Computed values

Formula; Symmetry; System; Functional; Theoretical energy gap [eV]
Ge2Sn3ZnO6; P4mm; at 2 GPa; rVV10; 1.01
W3Si2; P4/mbm; (001)-plane biaxial strain: -2%; vdW-DF-cx; 0.00
AlCsSe2; Immm; at 8 GPa; PBEsol; 2.00
Rh2YMgGe2; P-3m1; -; HSE06; 0.00